DFT results

When the reaction Al(CH3)2(Cp)* → Al(CH3)2* + (Cp)* on Al/Sc-terminated Al3Sc(111) is calculated with harmonic transition-state theory on rev-vdW-DF2 (remark: this method missed its lab check on barriers), the base-10 logarithm of the forward reaction rate constant in s⁻¹ at 200 °C is 10.8, the base-10 logarithm of the forward reaction rate constant in s⁻¹ at 300 °C is 11.2, the base-10 logarithm of the forward reaction rate constant in s⁻¹ at 400 °C is 11.4, the log10(k_rev/s⁻¹) at 300 °C, per site at unit coverages is 2.2 and the log10 of the reaction probability per incident gas molecule at 300 °C is 0.0.
When the reaction Hf(N(CH3)2)(NH)* + H* → Hf(NH)* + HN(CH3)2* on Hf/N-terminated HfN(100) is calculated with harmonic transition-state theory on r2SCAN+rVV10//rev-vdW-DF2 (remark: the same calculation in rev-vdW-DF2 missed its lab check on barriers; the program warned about an electronic state; the saddle is only one stage's, and another may be higher; DFT didn't follow the whole path), the log10(k_f/s⁻¹) at 200 °C, per site at unit coverages is -16.0, the log10(k_f/s⁻¹) at 300 °C, per site at unit coverages is -10.7, the log10(k_f/s⁻¹) at 400 °C, per site at unit coverages is -7.0 and the log10(k_rev/s⁻¹) at 300 °C, per site at unit coverages is 6.7.
We ran harmonic transition-state theory on rev-vdW-DF2 on the reaction CHC* → CH* + C* on Si-terminated TiSi(210) (axes b < c < a) (remark: this method missed its lab check on barriers; the surface itself rearranges) and found that its base-10 logarithm of the forward reaction rate constant in s⁻¹ at 200 °C is 2.7, its base-10 logarithm of the forward reaction rate constant in s⁻¹ at 300 °C is 4.5, its base-10 logarithm of the forward reaction rate constant in s⁻¹ at 400 °C is 5.9 and its log10(k_rev/s⁻¹) at 300 °C, per site at unit coverages is 8.8.
When cyclo[C(C(CH2)2)CH(O)CHC(CH)CHCH]* → cyclo[C(C(CH2)2)CH(O)CHC(C)CHCH]* + H* on Ru(0001) is calculated with harmonic transition-state theory on r2SCAN+rVV10//rev-vdW-DF2 (remark: the same calculation in rev-vdW-DF2 missed its lab check on barriers), the base-10 logarithm of the forward reaction rate constant in s⁻¹ at 200 °C is 10.6, the base-10 logarithm of the forward reaction rate constant in s⁻¹ at 300 °C is 11.0, the base-10 logarithm of the forward reaction rate constant in s⁻¹ at 400 °C is 11.4 and the log10(k_rev/s⁻¹) at 300 °C, per site at unit coverages is 7.7.